Simulation summary

4H-silicon carbide, (F_{i}–B_{Si}) defect complex, 4H polytype, charge -1, spin 1/2, on the quasi-cubic site of Si, about C1 symmetry, nucleus: Si with 4 C at 1.80 to 1.91 Å, 1.8 Å from the atom with the most spin by PBEsol on HSE06 geometries (remark: this charge is never the stable one; the isotropic part lacks core polarization) → A_iso(²⁹Si) -16.1 MHz, anisotropic part b of the silicon-29 hyperfine interaction (where A∥ = a + 2b) -2.57 MHz
ferroelectric orthorhombic hafnium oxide, (Si_{Hf}–Mg_{Hf}) defect complex, charge -3, spin 1/2, about C1 symmetry, nucleus: Si with 3 O at 1.67 to 1.70 Å, part of the defect and with the most spin by r²SCAN on HSE06 geometries (remark: the electron may be partly the host's own; the isotropic part lacks core polarization) → A_iso(²⁹Si) -1601 MHz, anisotropic part b of the silicon-29 hyperfine interaction (where A∥ = a + 2b) -59.7 MHz
diamond cubic silicon (Fd-3m), (Mn_{i}–Au_{Si}) defect complex, charge +1, spin 3/2, about C3v symmetry, nucleus: Si with 4 Si at 2.34 to 2.42 Å and 1 Mn at 2.51 Å, 2.51 Å from the atom with the most spin, mean of 3 alike by DD-PBE0 on HSE06 geometries (remark: may be spin-contaminated; sensitive to the k-mesh; the isotropic part lacks core polarization) → A_iso(²⁹Si) 3.00 MHz, anisotropic part b of the silicon-29 hyperfine interaction (where A∥ = a + 2b) 2.05 MHz
alpha-Al2O3 (R-3c), C on Al's site next to Si on Al's site, charge -1, spin 1/2, about C1 symmetry, nucleus: Si with 3 O at 1.61 to 1.63 Å and 1 C at 1.79 Å, part of the defect, 1.79 Å from the atom with the most spin by PBEsol on HSE06 geometries (remark: the isotropic part lacks core polarization) → A_iso(²⁹Si) 2.30 MHz, anisotropic part b of the silicon-29 hyperfine interaction (where A∥ = a + 2b) -2.83 MHz
zircon-type ZrSiO4, (V_{O}–Al_{Si}) defect complex, charge 0, spin 1/2, about Cs symmetry, nucleus: Si with 4 O at 1.63 to 1.65 Å, 5.51 Å from the atom with the most spin by DD-PBE0 on HSE06 geometries (remark: the isotropic part lacks core polarization) → A_iso(²⁹Si) -16.1 MHz, anisotropic part b of the silicon-29 hyperfine interaction (where A∥ = a + 2b) -0.61 MHz
β-silicon nitride, Bi_{Si} center, charge 0, spin 1/2, about Cs symmetry, nucleus: Si with 4 N at 1.69 to 1.76 Å, 3.97 Å from the atom with the most spin by DD-PBE0 on HSE06 geometries (remark: this charge is never the stable one; the isotropic part lacks core polarization) → A_iso(²⁹Si) 5.19 MHz, anisotropic part b of the silicon-29 hyperfine interaction (where A∥ = a + 2b) -0.88 MHz
zinc-blende SiGe (F-43m), interstitial Cr, an ordered alloy, charge +1, spin 5/2, about Td symmetry, nucleus: Si with 4 Ge at 2.40 Å, 6.07 Å from the atom with the most spin, mean of 12 alike by HSE06 (remark: the isotropic part lacks core polarization) → A_iso(²⁹Si) -0.96 MHz, anisotropic part b of the silicon-29 hyperfine interaction (where A∥ = a + 2b) -0.12 MHz
alpha-quartz silica (P3221), (Hf_{Si}–Hf_{Si}) defect complex, charge -1, spin 1/2, about C1 symmetry, nucleus: Si with 4 O at 1.58 to 1.63 Å, 5.15 Å from the atom with the most spin by r²SCAN on HSE06 geometries (remark: the isotropic part lacks core polarization) → A_iso(²⁹Si) -12.6 MHz, anisotropic part b of the silicon-29 hyperfine interaction (where A∥ = a + 2b) -0.84 MHz
zircon-type hafnium silicate, (Ti_{Hf}–La_{Hf}) defect complex, charge +1, spin 1, about C1 symmetry, nucleus: Si with 4 O at 1.60 to 1.64 Å, 1.64 Å from the atom with the most spin by DD-PBE0 on HSE06 geometries (remark: the isotropic part lacks core polarization) → A_iso(²⁹Si) 13.6 MHz, anisotropic part b of the silicon-29 hyperfine interaction (where A∥ = a + 2b) -0.57 MHz